Computed values

According to r2SCAN, BiMoO4F (20-1) (C2/m) (O termination above Bi) has a surface formation energy of 0.21 J/m^2.

At the r2SCAN level, indium triphosphide (10-11) (R-3m) (In termination above P) shows a surface formation energy of 0.48 J/m^2.

At the r2SCAN+rVV10 level, GeAsTe3 (100) (P2_1/m) (Te termination above As) shows a surface formation energy of 0.42 J/m^2.

According to r2SCAN+rVV10, silver zinc iodide (110) (Pmn2_1) (Zn termination above I) has a surface formation energy of 0.27 J/m^2.